First-principles data

| compound | symmetry | case | functional | substitution energy [eV] |
|---|---|---|---|---|
| ScNi4Ga | F-43m | Mn substituting for Ni, 1 in 16 | r2SCAN+rVV10 | 0.1 |